Calculated properties

Calculations on a shorted capacitor of monoclinic (P21/c) ZrO2 (001) between O-ended IrO2(100) electrodes (8 cation planes thick, clamped to the polar phase's lattice, twofold axis a along the polar phase's long axis, rutile IrO2 strained to fit the film, single domain) with LDA on r2SCAN+rVV10 geometries (remark: not checked against measurements; an electrode reconstructed; an electrode reconstructed in the reference capacitor; an interface reacted in the reference capacitor; the film didn't stay polar in the reference capacitor) yield an energy relative to the same capacitor with a film that started polar of 48 meV per formula unit.